Calculated properties

layered hexagonal (held flat) ZnO with Be on 33.3% of the cation sites, stress-free, one quasi-random Zn32Be16O48 cell / r²SCAN+rVV10 / mean Bader charge of Zn 1.31 e / mean Bader charge of Be 1.76 e / mean Bader charge of O -1.46 e